NaLi$_{2}$Sb (Fm-3m) by MACE-MPA-0 (machine-learned potential) (remark: without LO-TO splitting) => highest-frequency Γ mode without LO–TO splitting 276 1/cm
VNbO$_{4}$ (P-4m2) by MACE-MPA-0 (machine-learned potential) (remark: without LO-TO splitting) => highest-frequency Γ mode without LO–TO splitting 616 1/cm
ordered W$_{0.25}$Mo$_{0.75}$S$_{2}$ (Imm2) by PET-OMat-S+D3(BJ) (machine-learned potential) (remark: without LO-TO splitting) => highest-frequency Γ mode without LO–TO splitting 460 1/cm
MnFe$_{2}$Ni$_{9}$ (P-3m1) by MEAM (force field) (remark: without LO-TO splitting) => highest-frequency Γ mode without LO–TO splitting 309 1/cm